DFT results

1. NbMnS$_4$ (space group #12): r2SCAN+rVV10 second-order elastic constant C$_{46}$ -13.4 GPa
2. PtIr$_2$V (space group #40): DFT-r2SCAN second-order elastic constant C$_{44}$ 187 GPa, second-order elastic constant C$_{55}$ 129 GPa, second-order elastic constant C$_{66}$ 132 GPa
3. Na$_2$CuV$_2$O$_4$F$_6$·2H$_2$O (space group #14): DFT-r2SCAN second-order elastic constant C$_{11}$ 120 GPa, second-order elastic constant C$_{12}$ 35.3 GPa, second-order elastic constant C$_{13}$ 26.8 GPa, second-order elastic constant C$_{22}$ 85.6 GPa, second-order elastic constant C$_{23}$ 33.8 GPa, second-order elastic constant C$_{33}$ 61.1 GPa
4. Zn$_2$MnP$_2$O$_8$ (space group #14): r2SCAN+U second-order elastic constant C$_{46}$ 0.1 GPa